| Crystal | Space group | System | Theory | Remark | Result | measured |
|---|---|---|---|---|---|---|
| MnAl<sub>2</sub>Te<sub>4</sub> | #121 | - | HSE06 | - | theoretical smallest direct band-gap energy E<sub>g</sub>,dir 2.18 eV; theoretical density 4.59 g/cm³; formation energy ΔE<sub>cp</sub> relative to the most competing phases 14 meV/atom | - |
| CaSn2Ge(SO4)6 | R3 | - | r²SCANh | - | net magnetization 0.00 Bohr magnetons per atom | - |
| PtTeO3 | P21/m | - | the RPA on parting layers (on PBEsol's orbitals, with vdW-DF-cx's spacing and relaxation) | - | RPA exfoliation energy 44.8 meV/Å^2 | - |
| Tl3PbAl7S13 | R3c | - | r2SCAN | - | theoretical density 3.62 g/cm³; formation energy ΔE<sub>cp</sub> relative to the most competing phases 4 meV/atom; cohesive energy 4.15 eV per atom | - |
| SrPbF<sub>4</sub> | #123 | - | r²SCAN+rVV10 | - | atomic volume 16.5 Å³/atom | - |
| YPdGa | #62 | - | r2SCAN | - | theoretical band gap 0.00 eV | - |
| GeSi<sub>35</sub>C<sub>36</sub> | #156 | neutral Si vacancy, silicon chemical potential at its upper limit | r2SCAN | - | formation energy E<sub>f</sub> 7.54 eV | - |
| KNaMgSnSe<sub>4</sub> | #13 | - | r²SCAN+rVV10 | - | atomic volume 24.6 Å³/atom | - |
| Pm<sub>3</sub>BiO<sub>6</sub> | #206 | - | r2SCAN | 4f moments left out | net magnetization 0.00 Bohr magnetons per atom | - |
| VMo<sub>7</sub> | #123 | (113) face | r2SCAN | - | work function φ 4.30 eV | - |
| Sr<sub>5</sub>GeTe<sub>3</sub> | #63 | - | r²SCAN+rVV10 | - | bulk modulus B<sub>0</sub> 30 GPa | - |
| CdCu₄Tm | F4̄3m | - | r2SCAN | - | bulk modulus B<sub>0</sub> 120 GPa | - |
| LaNi<sub>2</sub>As<sub>2</sub> | #139 | - | r2SCAN | - | net magnetization 0.00 Bohr magnetons per atom | - |
| HfPtGe | P63mc | - | r2SCAN | - | bulk modulus B<sub>0</sub> 160 GPa | - |
| CsIn<sub>2</sub>SbTe<sub>2</sub> | #115 | - | r²SCAN+rVV10 | - | theoretical density 5.36 g/cm³; formation energy ΔE<sub>cp</sub> relative to the most competing phases 30 meV/atom; cohesive energy 2.96 eV per atom | - |
| CaAlSiN<sub>3</sub> (CASN) | #9 | - | r2SCAN | - | theoretical density 3.25 g/cm³; formation energy ΔE<sub>cp</sub> relative to the most competing phases -17 meV/atom; cohesive energy 5.64 eV per atom | CaAlSiN3 (Cmc21): density = 3.26 g/cm³ (Eu2+-activated phosphor) |